Crystal, Space group, System, Functional, Remark, Formation enthalpy [eV]
Ag1 Au4 Ca2 Ga3, "P-4m2, no. 115", "neutral Gaᵢ, 30-site supercell, all Δμ = 0 relative to the elemental phases", r²SCAN, -, 0.74
In1 Se4 Sn3, "P4/mmm, no. 123", "neutral V_{Se} (next to 4 In and 2 Sn), 32-site supercell, all Δμ = 0 relative to the elemental phases", PET-OMat-S (machine-learned potential), -, 1.24
In2 N4 Sc1 Y1, "Cmmm, no. 65", "neutral Oᵢ, 32-site supercell, all Δμ = 0 relative to the elemental phases", MACE-MPA-0 (machine-learned potential), -, 0.24
P7 Ru12 Sc2, "P-6, no. 174", "neutral V_{P} (5-fold site), 42-site supercell, all Δμ = 0 relative to the elemental phases", PET-MAD-S 1.6 (machine-learned potential), -, 4.52
In4 Ir3 Rh1, "I4/mmm, no. 139", "neutral Ir_{In}, 32-site supercell, all Δμ = 0 relative to the elemental phases", r²SCAN, -, 1.92
Ba4SbSe2Br, I4/mmm, "neutral Sb interstitial, 32-atom cell, from the pure elements", PBEsol, -, 2.21
Mg3 Sn1 Zn2, "P4/mmm, no. 123", "neutral Mg_{Sn}, 54-site supercell, all Δμ = 0 relative to the elemental phases", r²SCAN+rVV10, doubtful, 0.13
MgGa2, Fd-3m, "neutral Mg vacancy, 48-atom cell, Ga-rich", LDA, doubtful: it includes the strain energy of another functional's geometry, 0.61
Al5 N4 P1, "I-4m2, no. 119", "neutral P_{N} (site 1 of 2), 50-site supercell, all Δμ = 0 relative to the elemental phases", HSE06, doubtful: it includes the strain energy of another functional's geometry, 2.21
Ba2Zr3O8, C2/m, "neutral Li interstitial, 26-atom cell, from the pure elements", PBEsol, -, 0.82
SrBe2PAs, I4mm, "neutral Be vacancy, 25-atom cell, from the pure elements", PBEsol, doubtful, 1.76
tetraberyllium boride, "P4/nmm, no. 129", "neutral B_{Be} (11-fold site), B-rich case, periodic cell with 40 atoms", HSE06, doubtful: it includes the strain energy of another functional's geometry, 1.26
Hf3 Ir12 Ti1, "P4/mmm, no. 123", "neutral Cᵢ, 32-site supercell, all Δμ = 0 relative to the elemental phases", vdW-DF3-opt1, doubtful: it includes the strain energy of another functional's geometry, 0.11
P2 Pd4 Y1, "P4₂/mnm, no. 136", "neutral Pd_{P}, 28-site supercell, all Δμ = 0 relative to the elemental phases", optB88-vdW, doubtful: it includes the strain energy of another functional's geometry, 1.61
Co1 Ni7, "P-6m2, no. 187", "neutral V_{Ni} (site 3 of 3), Ni-rich case, periodic cell with 24 atoms", r²SCAN, -, 1.41
BaAu2AlSn, P4/nmm, "neutral Sn-on-Au antisite (4-fold site), 30-atom cell, from the pure elements", r²SCAN, -, 0.55
Ag2 Au3 In3, "C2/m, no. 12", "neutral Au_{In} (next to 3 Ag, 5 Au and 2 In), 24-site supercell, all Δμ = 0 relative to the elemental phases", r²SCAN, -, 0.29
InGa2TeSe2, P1, "neutral Te vacancy (next to 3 Ga), 36-atom cell, from the pure elements", HSE06+D3(BJ), doubtful: it includes the strain energy of another functional's geometry, 2.64
Al6 Ru5, "C2/m, no. 12", "neutral V_{Ru} (site 3 of 3), Al-rich case, periodic cell with 33 atoms", PBEsol, doubtful: it relaxed to a cell whose proportions differ from the given one's by over 8%, 0.38
Al1 Cu3 S4, "I-42m, no. 121", "neutral V_{Cu} (site 2 of 2), 40-site supercell, all Δμ = 0 relative to the elemental phases", PBEsol, -, 1.74
Al4 Ir3, "R-3m, no. 166", "neutral V_{Al} (11-fold site), Al-rich case, periodic cell with 28 atoms", PET-OMat-S (machine-learned potential), -, 3.62
Br3 Cs1 K2, "Immm, no. 71", "neutral V_{Br} (site 2 of 2), 30-site supercell, all Δμ = 0 relative to the elemental phases", LDA, -, 4.35
HfPt8, I4/mmm, "neutral Pt vacancy (next to 2 Hf and 10 Pt), 27-atom cell, Pt-rich", PBEsol, -, 1.28
F3 Li2 Rb1, "I4/mmm, no. 139", "neutral V_{Li}, 30-site supercell, all Δμ = 0 relative to the elemental phases", mBEEF, doubtful: it includes the strain energy of another functional's geometry, 6.66